[r2SCAN + T-matrix] beta-trisilicon tetranitride, hydrogen dopant on a nitrogen site (H_N), N 2c site on the threefold axis, neutral charge state, H relaxed off-site (remark: not checked against measurements; this method makes the pure crystal's conductivity far too high; rough, as an atom is too loosely held to be harmonic): minimum resonant phonon-scattering frequency, sharp or broad, from the phase shifts δ(ω) = 4.8 THz
[rev-vdW-DF2] AlH2(N(CH3)3)* → AlH(N(CH3)3)* + H* on Al-terminated NiAl(100) (remark: this method puts whole depositions too far uphill): reaction energy relative to isolated adsorbed species, without coadsorbate interactions = -0.18 eV